Computed values

rev-vdW-DF2 predicts that a bilayer of H-MoSTe (S-Mo-Te from the bottom) on H-MoSTe (Te-Mo-S from the bottom) in AbA CbC stacking (registry given bottom first, anions in caps) (remark: not checked against measurements; sensitive to the choice of valence shells) has an energy relative to AbA BaB stacking of -10.38 meV per unit cell and an interlayer spacing between the facing atomic planes of 2.861 Å.